Relaxed structures from a DFT study of a neutral Ca atom on Ga's site in clean GaN(000-1)-2×2 with Ga adatoms

They can include metastable forms and reference structures, such as a clean host or a free molecule. Learned potentials proposed many of the starting structures, and made any amorphous part.

A slab (CaGa62H18N63, net moment 1 μB), relaxed in r2SCAN+rVV10 with the first 45 atoms held:
144
Lattice="11.0051 0 0 -5.5026 9.5307 0 0 0 27.5" pbc="T T F"
H 3.243 0.852 6
H 8.646 2.382 6
H -0.883 3.12 6
H -2.26 4.028 6
H 3.143 5.559 6
H 4.619 6.297 6
H 3.243 7.205 6
H -2.359 8.736 6
H -0.883 9.474 6
N 3.668 0 6.337
N -1.834 3.177 6.337
N 3.668 6.354 6.337
H 9.171 0 6.707
H 0.917 1.588 6.707
H 6.42 1.588 6.707
H 3.668 3.177 6.707
H 0.917 4.765 6.707
H 6.42 4.765 6.707
H -1.834 6.354 6.707
H -4.585 7.942 6.707
H 0.917 7.942 6.707
Ga 3.668 0 8.277
Ga 9.171 0 8.277
Ga 0.917 1.588 8.277
Ga 6.42 1.588 8.277
Ga -1.834 3.177 8.277
Ga 3.668 3.177 8.277
Ga 0.917 4.765 8.277
Ga 6.42 4.765 8.277
Ga -1.834 6.354 8.277
Ga 3.668 6.354 8.277
Ga -4.585 7.942 8.277
Ga 0.917 7.942 8.277
N 1.834 0 8.915
N 7.337 0 8.915
N -0.917 1.588 8.915
N 4.586 1.588 8.915
N 1.834 3.177 8.915
N 7.337 3.177 8.915
N -0.917 4.765 8.915
N 4.585 4.765 8.915
N -3.668 6.354 8.915
N 1.834 6.354 8.915
N -0.917 7.942 8.915
N 4.585 7.942 8.915
Ga 7.338 0 10.849
Ga 1.834 3.18 10.849
Ga -3.668 6.355 10.849
Ga 4.583 1.588 10.866
Ga 10.086 1.591 10.861
Ga 7.341 3.177 10.861
Ga -0.916 4.763 10.868
Ga 4.582 4.769 10.861
Ga 1.838 6.351 10.862
Ga -0.919 7.944 10.861
Ga 4.583 7.938 10.868
Ga -3.666 9.53 10.861
N 9.172 0.002 11.506
N 0.917 1.589 11.498
N 6.421 1.59 11.503
N 3.667 3.181 11.509
N 9.171 3.175 11.512
N 0.921 4.766 11.513
N 6.417 4.765 11.498
N -1.834 6.355 11.506
N 3.666 6.35 11.519
N -4.584 7.942 11.506
N 0.917 7.94 11.496
N -1.836 9.529 11.509
Ga 9.172 0.002 13.45
Ga 0.917 1.593 13.437
Ga 6.425 1.591 13.445
Ga 6.416 4.767 13.437
Ga -1.836 6.354 13.45
Ga 0.92 7.937 13.434
Ga -1.831 3.174 13.456
Ga 3.662 3.188 13.454
Ga 0.927 4.767 13.462
Ga 3.662 6.346 13.467
Ga -4.584 7.938 13.45
Ga -1.839 9.527 13.45
N 1.826 0.007 14.094
N -0.907 1.587 14.102
N 4.583 1.593 14.059
N 1.83 3.166 14.118
N 7.334 3.188 14.094
N -0.913 4.766 14.072
N 4.597 4.764 14.12
N 7.333 6.344 14.1
N 1.828 6.365 14.122
N -0.907 7.943 14.092
N 4.584 7.939 14.072
N 1.828 9.523 14.09
Ga 1.798 0.019 16.038
Ga 4.573 1.61 15.978
Ga 7.338 3.217 16.038
Ga -0.892 4.766 16.003
Ga -0.885 7.939 16.035
Ga 4.572 7.921 16.003
Ga 1.821 9.501 16.034
Ga -0.896 1.581 16.054
Ga 1.811 3.158 16.08
Ga 4.614 4.775 16.082
Ga 7.332 6.332 16.053
Ga 1.825 6.369 16.09
N 3.662 0.007 16.59
N 6.417 1.597 16.591
N -1.827 3.178 16.624
N -1.825 6.357 16.623
N 6.415 7.937 16.624
N 3.661 9.524 16.623
N 3.668 3.177 16.661
N 0.922 4.763 16.669
N 3.668 6.349 16.669
N 0.908 1.572 16.827
N 6.438 4.765 16.828
N 0.905 7.963 16.82
Ga 3.666 0.034 18.486
Ga 6.391 1.607 18.487
Ga -1.747 3.294 18.544
Ga -1.754 6.242 18.542
Ga 6.274 7.925 18.544
Ga 3.725 9.405 18.542
Ga 3.627 3.249 18.608
Ga 0.876 4.775 18.637
Ga 3.68 6.395 18.637
Ga 0.927 1.615 18.904
Ga 6.391 4.77 18.904
Ga 0.928 7.923 18.893
N 4.567 1.62 18.966
N 7.379 0.12 19.305
N 9.974 1.578 19.293
N 7.405 3.078 19.305
N -0.896 4.771 19.251
N -3.602 6.447 19.293
N 4.57 7.926 19.25
N -1.043 7.966 19.305
N -3.617 9.422 19.305
N 1.856 3.227 19.377
N 4.531 4.772 19.377
N 1.853 6.321 19.351
Ga 8.285 1.593 20.237
Ga -2.77 7.917 20.237
Ca 2.715 4.825 20.833

A slab (CaGa62H18N63, net moment 1 μB), relaxed in r2SCAN+rVV10 with the first 45 atoms held:
144
Lattice="11.0051 0 0 -5.5026 9.5307 0 0 0 27.5" pbc="T T F"
H 3.243 0.852 6
H 8.646 2.382 6
H -0.883 3.12 6
H -2.26 4.028 6
H 3.143 5.559 6
H 4.619 6.297 6
H 3.243 7.205 6
H -2.359 8.736 6
H -0.883 9.474 6
N 3.668 0 6.337
N -1.834 3.177 6.337
N 3.668 6.354 6.337
H 9.171 0 6.707
H 0.917 1.588 6.707
H 6.42 1.588 6.707
H 3.668 3.177 6.707
H 0.917 4.765 6.707
H 6.42 4.765 6.707
H -1.834 6.354 6.707
H -4.585 7.942 6.707
H 0.917 7.942 6.707
Ga 3.668 0 8.277
Ga 9.171 0 8.277
Ga 0.917 1.588 8.277
Ga 6.42 1.588 8.277
Ga -1.834 3.177 8.277
Ga 3.668 3.177 8.277
Ga 0.917 4.765 8.277
Ga 6.42 4.765 8.277
Ga -1.834 6.354 8.277
Ga 3.668 6.354 8.277
Ga -4.585 7.942 8.277
Ga 0.917 7.942 8.277
N 1.834 0 8.915
N 7.337 0 8.915
N -0.917 1.588 8.915
N 4.586 1.588 8.915
N 1.834 3.177 8.915
N 7.337 3.177 8.915
N -0.917 4.765 8.915
N 4.585 4.765 8.915
N -3.668 6.354 8.915
N 1.834 6.354 8.915
N -0.917 7.942 8.915
N 4.585 7.942 8.915
Ga 7.335 0.003 10.849
Ga 1.834 3.176 10.85
Ga -3.665 6.354 10.849
Ga 1.837 0.001 10.862
Ga -0.918 1.592 10.862
Ga 4.585 1.586 10.867
Ga 7.339 3.174 10.862
Ga -0.919 4.763 10.867
Ga 4.583 4.768 10.861
Ga 1.838 6.353 10.861
Ga -0.921 7.943 10.862
Ga 4.584 7.94 10.865
N 9.17 0.002 11.501
N 0.917 1.588 11.505
N 6.42 1.59 11.515
N 3.669 3.179 11.504
N 9.169 3.175 11.511
N 0.919 4.767 11.504
N 6.42 4.764 11.496
N -1.833 6.354 11.515
N 3.668 6.353 11.516
N -4.583 7.942 11.501
N 0.916 7.942 11.496
N -1.835 9.528 11.511
Ga 9.168 0.011 13.442
Ga 3.661 3.18 13.448
Ga 0.924 4.76 13.448
Ga 6.421 4.764 13.432
Ga -4.574 7.945 13.442
Ga 0.915 7.943 13.432
Ga 0.918 1.59 13.451
Ga 6.417 1.592 13.464
Ga 9.168 3.17 13.455
Ga -1.83 6.353 13.464
Ga 3.667 6.352 13.461
Ga -1.838 9.525 13.455
N 1.833 0 14.1
N -0.916 1.587 14.101
N 4.574 1.589 14.08
N 1.834 3.176 14.103
N 7.333 3.188 14.106
N -0.911 4.755 14.081
N 4.598 4.762 14.096
N 7.329 6.346 14.099
N 1.825 6.363 14.096
N -0.905 7.945 14.106
N 4.592 7.953 14.064
N 1.831 9.52 14.098
Ga 4.548 1.59 16.014
Ga -0.897 4.733 16.015
Ga 4.617 4.748 16.04
Ga 7.328 6.322 16.044
Ga 1.804 6.372 16.04
Ga 4.603 7.973 15.984
Ga 1.812 9.507 16.044
Ga 1.819 0.051 16.059
Ga -0.866 1.601 16.059
Ga 1.816 3.146 16.069
Ga 7.333 3.197 16.058
Ga -0.898 7.949 16.058
N 6.402 1.588 16.592
N -1.826 6.338 16.593
N 3.678 6.37 16.558
N 9.164 0.009 16.654
N 3.663 3.194 16.674
N 9.165 3.162 16.678
N 0.935 4.77 16.675
N -4.574 7.942 16.654
N -1.844 9.518 16.677
N 0.918 1.59 16.773
N 6.419 4.767 16.82
N 0.919 7.942 16.82
Ga 3.721 6.445 18.433
Ga 6.217 1.599 18.485
Ga -1.722 6.182 18.487
Ga 3.718 0.043 18.63
Ga 9.113 0.041 18.577
Ga 3.711 3.146 18.625
Ga -1.82 3.242 18.631
Ga 0.867 4.787 18.626
Ga -4.521 7.912 18.577
Ga 6.425 4.769 18.891
Ga 0.918 7.948 18.891
N 4.627 8.015 18.968
N 4.531 1.598 19.242
N 7.276 0.102 19.298
Ca 0.921 1.595 19.298
N 7.279 3.093 19.287
N -0.882 4.723 19.25
N 4.537 4.884 19.302
N -3.55 6.352 19.299
N 1.961 6.371 19.302
N -0.96 7.852 19.288
N 2.033 3.519 19.547
N 9.692 1.589 19.568
N -3.47 9.188 19.568
Ga 7.969 1.619 20.317
Ga 2.878 4.985 20.32
Ga -2.582 7.71 20.317

A slab (CaGa62H18N63, net moment 1 μB), relaxed in r2SCAN+rVV10 with the first 45 atoms held:
144
Lattice="11.0051 0 0 -5.5026 9.5307 0 0 0 27.5" pbc="T T F"
H 3.243 0.852 6
H 8.646 2.382 6
H -0.883 3.12 6
H -2.26 4.028 6
H 3.143 5.559 6
H 4.619 6.297 6
H 3.243 7.205 6
H -2.359 8.736 6
H -0.883 9.474 6
N 3.668 0 6.337
N -1.834 3.177 6.337
N 3.668 6.354 6.337
H 9.171 0 6.707
H 0.917 1.588 6.707
H 6.42 1.588 6.707
H 3.668 3.177 6.707
H 0.917 4.765 6.707
H 6.42 4.765 6.707
H -1.834 6.354 6.707
H -4.585 7.942 6.707
H 0.917 7.942 6.707
Ga 3.668 0 8.277
Ga 9.171 0 8.277
Ga 0.917 1.588 8.277
Ga 6.42 1.588 8.277
Ga -1.834 3.177 8.277
Ga 3.668 3.177 8.277
Ga 0.917 4.765 8.277
Ga 6.42 4.765 8.277
Ga -1.834 6.354 8.277
Ga 3.668 6.354 8.277
Ga -4.585 7.942 8.277
Ga 0.917 7.942 8.277
N 1.834 0 8.915
N 7.337 0 8.915
N -0.917 1.588 8.915
N 4.586 1.588 8.915
N 1.834 3.177 8.915
N 7.337 3.177 8.915
N -0.917 4.765 8.915
N 4.585 4.765 8.915
N -3.668 6.354 8.915
N 1.834 6.354 8.915
N -0.917 7.942 8.915
N 4.585 7.942 8.915
Ga 7.339 0 10.848
Ga -3.668 6.356 10.849
Ga 4.583 1.589 10.87
Ga 10.085 1.591 10.861
Ga 1.836 3.18 10.851
Ga 7.342 3.177 10.858
Ga -0.918 4.763 10.869
Ga 4.581 4.767 10.864
Ga 1.838 6.352 10.86
Ga -0.92 7.942 10.86
Ga 4.584 7.939 10.869
Ga -3.668 9.528 10.858
N 9.172 0.003 11.51
N 0.916 1.586 11.494
N 6.427 1.59 11.498
N 3.667 3.181 11.513
N 9.17 3.174 11.517
N 0.919 4.769 11.509
N 6.42 4.764 11.494
N -1.836 6.355 11.51
N 3.665 6.353 11.515
N -4.583 7.943 11.512
N 0.917 7.94 11.498
N -1.838 9.524 11.504
Ga 0.916 1.593 13.431
Ga 6.433 1.588 13.438
Ga 6.416 4.768 13.431
Ga 0.921 7.935 13.434
Ga -1.84 9.518 13.443
Ga 9.174 0.006 13.455
Ga 3.661 3.189 13.47
Ga 9.167 3.172 13.463
Ga 0.922 4.767 13.456
Ga -1.84 6.354 13.455
Ga 3.664 6.35 13.461
Ga -4.58 7.943 13.458
N 4.594 1.574 14.022
N 1.829 0.015 14.111
N -0.903 1.589 14.111
N 1.814 3.168 14.098
N 7.326 3.189 14.111
N -0.918 4.766 14.07
N 4.604 4.778 14.1
N 7.329 6.343 14.109
N 1.828 6.363 14.127
N -0.904 7.939 14.1
N 4.586 7.944 14.07
N 1.83 9.518 14.098
Ga 4.581 1.597 15.933
Ga -0.91 4.761 15.995
Ga -0.881 7.93 16.042
Ga 4.586 7.934 15.995
Ga 1.827 9.493 16.041
Ga 1.813 0.037 16.063
Ga -0.883 1.595 16.063
Ga 1.837 3.161 16.066
Ga 7.315 3.214 16.063
Ga 4.598 4.755 16.067
Ga 7.314 6.327 16.062
Ga 1.828 6.363 16.091
N 3.68 3.157 16.514
N 3.678 0.004 16.613
N 9.172 0.004 16.616
N 6.412 1.582 16.613
N 9.162 3.175 16.628
N -1.839 6.354 16.616
N -4.58 7.949 16.628
N 0.91 4.759 16.66
N 3.677 6.357 16.66
N 0.92 1.596 16.885
N 6.412 4.767 16.885
N 0.915 7.947 16.861
Ga 6.427 1.496 18.503
Ga -1.796 3.279 18.548
Ga -1.804 6.226 18.531
Ga 6.312 7.96 18.548
Ga 3.764 9.441 18.531
Ga -1.758 9.478 18.503
Ga 0.763 4.761 18.597
Ga 3.749 6.485 18.597
Ca 3.834 2.89 18.714
Ga 0.904 1.628 19.004
Ga 6.392 4.796 19.004
Ga 0.934 7.913 18.952
N -0.97 4.763 19.248
N 4.614 7.987 19.248
N 7.459 0.056 19.333
N 9.959 1.598 19.322
N 7.366 3.046 19.323
N 1.888 6.261 19.314
N -3.612 6.47 19.323
N -1.027 7.865 19.332
N -3.57 9.44 19.323
N 4.845 1.139 19.471
N 1.753 3.327 19.492
N 4.496 4.911 19.492
Ga 8.273 1.576 20.286
Ga 2.733 4.797 20.274
Ga -2.751 7.919 20.286

A slab (CaGa62H18N63, net moment 1 μB), relaxed in r2SCAN+rVV10 with the first 45 atoms held:
144
Lattice="11.0051 0 0 -5.5026 9.5307 0 0 0 27.5" pbc="T T F"
H 3.243 0.852 6
H 8.646 2.382 6
H -0.883 3.12 6
H -2.26 4.028 6
H 3.143 5.559 6
H 4.619 6.297 6
H 3.243 7.205 6
H -2.359 8.736 6
H -0.883 9.474 6
N 3.668 0 6.337
N -1.834 3.177 6.337
N 3.668 6.354 6.337
H 9.171 0 6.707
H 0.917 1.588 6.707
H 6.42 1.588 6.707
H 3.668 3.177 6.707
H 0.917 4.765 6.707
H 6.42 4.765 6.707
H -1.834 6.354 6.707
H -4.585 7.942 6.707
H 0.917 7.942 6.707
Ga 3.668 0 8.277
Ga 9.171 0 8.277
Ga 0.917 1.588 8.277
Ga 6.42 1.588 8.277
Ga -1.834 3.177 8.277
Ga 3.668 3.177 8.277
Ga 0.917 4.765 8.277
Ga 6.42 4.765 8.277
Ga -1.834 6.354 8.277
Ga 3.668 6.354 8.277
Ga -4.585 7.942 8.277
Ga 0.917 7.942 8.277
N 1.834 0 8.915
N 7.337 0 8.915
N -0.917 1.588 8.915
N 4.586 1.588 8.915
N 1.834 3.177 8.915
N 7.337 3.177 8.915
N -0.917 4.765 8.915
N 4.585 4.765 8.915
N -3.668 6.354 8.915
N 1.834 6.354 8.915
N -0.917 7.942 8.915
N 4.585 7.942 8.915
Ga 7.339 0.001 10.851
Ga 4.588 1.583 10.863
Ga 10.081 1.587 10.857
Ga 1.835 3.18 10.864
Ga 7.344 3.176 10.863
Ga -0.923 4.765 10.865
Ga 4.588 4.771 10.855
Ga -3.668 6.356 10.852
Ga 1.837 6.357 10.856
Ga -0.923 7.946 10.863
Ga 4.583 7.938 10.872
Ga -3.667 9.524 10.857
N 9.17 0 11.518
N 0.906 1.57 11.472
N 6.426 1.589 11.511
N 3.691 3.18 11.476
N 9.172 3.172 11.526
N 0.908 4.786 11.48
N 6.423 4.764 11.503
N 3.666 6.349 11.524
N -1.838 6.359 11.513
N -4.584 7.941 11.519
N 0.914 7.945 11.499
N -1.84 9.528 11.524
Ga 0.918 1.595 13.409
Ga 3.666 3.187 13.42
Ga 0.925 4.771 13.429
Ga 6.422 4.764 13.439
Ga 0.914 7.941 13.434
Ga 9.174 0.003 13.464
Ga 6.43 1.589 13.452
Ga -1.827 3.167 13.475
Ga 3.66 6.343 13.473
Ga -1.84 6.358 13.457
Ga -4.584 7.941 13.465
Ga -1.848 9.526 13.47
N 1.836 3.178 13.907
N 1.817 0.013 14.138
N -0.898 1.582 14.146
N 4.589 1.588 14.067
N 7.334 3.187 14.122
N -0.92 4.769 14.077
N 4.605 4.762 14.128
N 7.329 6.342 14.115
N 1.824 6.374 14.123
N -0.908 7.943 14.122
N 4.583 7.938 14.087
N 1.828 9.518 14.103
Ga 4.632 1.567 15.982
Ga -0.943 4.796 16.005
Ga 4.571 7.92 16.014
Ga 1.819 9.484 16.045
Ga 10.078 1.535 16.113
Ca 1.786 3.089 16.136
Ga 7.341 3.204 16.072
Ga 4.668 4.772 16.084
Ga 7.319 6.321 16.066
Ga 1.798 6.406 16.083
Ga -0.895 7.931 16.072
Ga -3.732 9.497 16.098
N 3.651 0.005 16.633
N 6.46 1.567 16.615
N -1.822 3.171 16.667
N 3.928 3.152 16.738
N 0.79 4.964 16.728
N 3.657 6.329 16.66
N -1.87 6.376 16.654
N 6.397 7.882 16.66
N 3.623 9.482 16.658
N 6.464 4.768 16.892
N 0.897 7.985 16.884
N 0.754 1.31 17.059
Ga 3.662 0.012 18.535
Ga 6.382 1.576 18.503
Ga 3.715 3.157 18.593
Ga -1.779 3.276 18.593
Ga 0.739 4.816 18.595
Ga -1.798 6.229 18.562
Ga 3.713 6.461 18.581
Ga 6.286 7.935 18.579
Ga 3.718 9.426 18.577
Ga 0.901 7.947 18.95
Ga 0.869 1.528 19.003
Ga 6.415 4.764 18.963
N 4.584 1.564 19.065
N 7.365 3.059 19.347
N 1.875 3.278 19.315
N -0.964 4.764 19.332
N -1.05 7.93 19.345
N 4.573 7.943 19.274
N 7.371 0.103 19.357
N 9.929 1.581 19.401
N 4.454 4.779 19.398
N 1.877 6.272 19.371
N -3.627 6.442 19.351
N -3.602 9.394 19.409
Ga 8.231 1.583 20.317
Ga 2.7 4.793 20.307
Ga -2.762 7.883 20.318

A slab (CaGa62H18N63, net moment 1 μB), relaxed in r2SCAN+rVV10 with the first 45 atoms held:
144
Lattice="11.0051 0 0 -5.5026 9.5307 0 0 0 27.5" pbc="T T F"
H 3.243 0.852 6
H 8.646 2.382 6
H -0.883 3.12 6
H -2.26 4.028 6
H 3.143 5.559 6
H 4.619 6.297 6
H 3.243 7.205 6
H -2.359 8.736 6
H -0.883 9.474 6
N 3.668 0 6.337
N -1.834 3.177 6.337
N 3.668 6.354 6.337
H 9.171 0 6.707
H 0.917 1.588 6.707
H 6.42 1.588 6.707
H 3.668 3.177 6.707
H 0.917 4.765 6.707
H 6.42 4.765 6.707
H -1.834 6.354 6.707
H -4.585 7.942 6.707
H 0.917 7.942 6.707
Ga 3.668 0 8.277
Ga 9.171 0 8.277
Ga 0.917 1.588 8.277
Ga 6.42 1.588 8.277
Ga -1.834 3.177 8.277
Ga 3.668 3.177 8.277
Ga 0.917 4.765 8.277
Ga 6.42 4.765 8.277
Ga -1.834 6.354 8.277
Ga 3.668 6.354 8.277
Ga -4.585 7.942 8.277
Ga 0.917 7.942 8.277
N 1.834 0 8.915
N 7.337 0 8.915
N -0.917 1.588 8.915
N 4.586 1.588 8.915
N 1.834 3.177 8.915
N 7.337 3.177 8.915
N -0.917 4.765 8.915
N 4.585 4.765 8.915
N -3.668 6.354 8.915
N 1.834 6.354 8.915
N -0.917 7.942 8.915
N 4.585 7.942 8.915
Ga 1.829 3.182 10.845
Ga 1.841 9.529 10.845
Ga -0.918 1.591 10.863
Ga 4.584 1.586 10.887
Ga 7.346 3.18 10.857
Ga -0.918 4.763 10.871
Ga 4.583 4.775 10.857
Ga -3.668 6.354 10.851
Ga 1.837 6.354 10.863
Ga -0.92 7.937 10.857
Ga 4.584 7.94 10.871
Ga -3.671 9.526 10.857
N 9.175 0.003 11.514
N 0.918 1.588 11.506
N 6.446 1.59 11.48
N -1.831 3.174 11.52
N 3.656 3.2 11.48
N 0.918 4.77 11.514
N 6.419 4.764 11.506
N -1.837 6.353 11.514
N 3.665 6.355 11.52
N -4.585 7.939 11.514
N 0.916 7.942 11.506
N -1.847 9.508 11.486
Ga 0.919 1.589 13.447
Ga 6.436 1.589 13.427
Ga 3.661 3.191 13.427
Ga 6.419 4.764 13.447
Ga 0.916 7.944 13.447
Ga -1.842 9.517 13.432
Ga 9.172 0.007 13.459
Ga 9.172 3.17 13.464
Ga 0.923 4.77 13.459
Ga -1.841 6.356 13.459
Ga 3.662 6.352 13.465
Ga -4.58 7.938 13.459
N 4.586 1.589 13.843
N 1.823 0.007 14.121
N -0.903 1.588 14.13
N 1.823 3.171 14.12
N 7.336 3.19 14.122
N -0.917 4.766 14.071
N 4.597 4.771 14.122
N 7.33 6.342 14.129
N 1.827 6.366 14.13
N -0.906 7.936 14.121
N 4.586 7.943 14.071
N 1.834 9.518 14.12
Ca 4.586 1.59 16.046
Ga -0.917 4.766 15.993
Ga 4.586 7.943 15.993
Ga -0.888 1.588 16.089
Ga 1.776 3.192 16.077
Ga 7.379 3.22 16.078
Ga 4.602 4.824 16.078
Ga 7.322 6.329 16.088
Ga 1.819 6.379 16.089
Ga -0.901 7.884 16.078
Ga -3.727 9.516 16.078
Ga 1.877 9.488 16.077
N 6.696 1.588 16.72
N -1.787 3.194 16.66
N 3.53 3.416 16.72
N 0.88 4.798 16.661
N -1.844 6.305 16.661
N 3.659 6.403 16.66
N 6.382 7.91 16.66
N -1.971 9.293 16.719
N 3.716 9.515 16.66
N 0.927 1.589 16.893
N 6.415 4.757 16.894
N 0.913 7.951 16.893
Ga 6.437 1.589 18.553
Ga 3.66 3.192 18.553
Ga -1.765 3.284 18.579
Ga 0.79 4.771 18.579
Ga -1.776 6.241 18.579
Ga 3.727 6.467 18.579
Ga 6.293 7.937 18.579
Ga 3.737 9.424 18.579
Ga -1.843 9.516 18.552
N 4.586 1.589 18.919
Ga 0.919 1.589 18.981
Ga 6.419 4.764 18.982
Ga 0.916 7.944 18.981
N 9.977 1.589 19.345
N -0.917 4.766 19.293
N 1.89 6.258 19.345
N -3.613 6.45 19.345
N 4.586 7.943 19.293
N 7.408 0.101 19.404
N 7.408 3.077 19.404
N 1.886 3.289 19.404
N 4.463 4.777 19.404
N -1.04 7.931 19.403
N -3.617 9.419 19.404
Ga 8.304 1.589 20.337
Ga 2.726 4.809 20.337
Ga -2.776 7.899 20.336

A slab (CaGa62H18N63, net moment 1 μB), relaxed in r2SCAN+rVV10 with the first 45 atoms held:
144
Lattice="11.0051 0 0 -5.5026 9.5307 0 0 0 27.5" pbc="T T F"
H 3.243 0.852 6
H 8.646 2.382 6
H -0.883 3.12 6
H -2.26 4.028 6
H 3.143 5.559 6
H 4.619 6.297 6
H 3.243 7.205 6
H -2.359 8.736 6
H -0.883 9.474 6
N 3.668 0 6.337
N -1.834 3.177 6.337
N 3.668 6.354 6.337
H 9.171 0 6.707
H 0.917 1.588 6.707
H 6.42 1.588 6.707
H 3.668 3.177 6.707
H 0.917 4.765 6.707
H 6.42 4.765 6.707
H -1.834 6.354 6.707
H -4.585 7.942 6.707
H 0.917 7.942 6.707
Ga 3.668 0 8.277
Ga 9.171 0 8.277
Ga 0.917 1.588 8.277
Ga 6.42 1.588 8.277
Ga -1.834 3.177 8.277
Ga 3.668 3.177 8.277
Ga 0.917 4.765 8.277
Ga 6.42 4.765 8.277
Ga -1.834 6.354 8.277
Ga 3.668 6.354 8.277
Ga -4.585 7.942 8.277
Ga 0.917 7.942 8.277
N 1.834 0 8.915
N 7.337 0 8.915
N -0.917 1.588 8.915
N 4.586 1.588 8.915
N 1.834 3.177 8.915
N 7.337 3.177 8.915
N -0.917 4.765 8.915
N 4.585 4.765 8.915
N -3.668 6.354 8.915
N 1.834 6.354 8.915
N -0.917 7.942 8.915
N 4.585 7.942 8.915
Ga 10.061 1.591 10.85
Ga 1.848 3.201 10.841
Ga 7.334 0.003 10.855
Ga 4.582 1.586 10.881
Ga 7.337 3.175 10.867
Ga -0.918 4.761 10.881
Ga 4.585 4.773 10.867
Ga -3.665 6.353 10.855
Ga 1.841 6.357 10.867
Ga -0.919 7.942 10.867
Ga 4.586 7.943 10.881
Ga -3.653 9.509 10.85
N 0.917 1.589 11.252
N 9.164 0 11.527
N 6.421 1.59 11.524
N 3.674 3.185 11.527
N 9.163 3.177 11.534
N 0.921 4.774 11.528
N 6.42 4.765 11.503
N -1.834 6.356 11.524
N 3.668 6.353 11.529
N -4.582 7.937 11.527
N 0.916 7.942 11.503
N -1.831 9.524 11.534
Ga 6.422 4.768 13.444
Ga 0.917 7.946 13.444
Ga 9.123 0 13.487
Ca 0.924 1.604 13.47
Ga 6.417 1.589 13.479
Ga 3.703 3.223 13.487
Ga 9.118 3.176 13.495
Ga 0.94 4.819 13.488
Ga -1.833 6.352 13.479
Ga 3.671 6.359 13.484
Ga -4.561 7.901 13.487
Ga -1.809 9.485 13.495
N 4.576 1.59 14.089
N 7.284 3.201 14.139
N -0.911 4.758 14.09
N 4.632 4.802 14.138
N 7.343 6.303 14.136
N 1.842 6.413 14.138
N -0.871 7.91 14.139
N 4.591 7.953 14.089
N 1.787 9.511 14.136
N 9.851 1.588 14.226
N 1.964 3.402 14.232
N -3.552 9.328 14.226
Ga 4.587 1.592 16.019
Ga -0.916 4.769 16.02
Ga 4.588 7.948 16.018
Ga 10.07 1.594 16.117
Ga 1.846 3.199 16.125
Ga 7.32 3.208 16.093
Ga 4.62 4.772 16.092
Ga 7.324 6.329 16.091
Ga 1.821 6.388 16.093
Ga -0.883 7.943 16.093
Ga -3.657 9.519 16.117
Ga 1.818 9.508 16.091
N 3.695 0.005 16.685
N 6.422 1.592 16.659
N -1.845 3.203 16.686
N 3.696 3.18 16.685
N 0.905 4.792 16.687
N -1.834 6.359 16.661
N 3.67 6.358 16.657
N 6.409 7.926 16.685
N 3.659 9.514 16.685
N 0.919 1.594 16.868
N 6.421 4.77 16.904
N 0.919 7.947 16.904
Ga 3.741 0.107 18.596
Ga 6.308 1.593 18.579
Ga 3.741 3.079 18.599
Ga -1.778 3.297 18.598
Ga 0.791 4.781 18.6
Ga -1.774 6.258 18.581
Ga 3.726 6.455 18.576
Ga 6.301 7.937 18.596
Ga 3.722 9.427 18.597
Ga 0.919 1.593 18.975
Ga 6.422 4.771 18.988
Ga 0.919 7.947 18.988
N 4.597 1.593 19.282
N 1.897 3.287 19.35
N -0.921 4.779 19.292
N 4.582 7.939 19.273
N 7.396 0.109 19.362
N 9.968 1.593 19.35
N 7.395 3.078 19.361
N 4.469 4.773 19.361
N 1.898 6.258 19.361
N -3.605 6.46 19.362
N -1.033 7.945 19.361
N -3.605 9.43 19.351
Ga 8.253 1.596 20.3
Ga 2.753 4.772 20.299
Ga -2.746 7.945 20.3
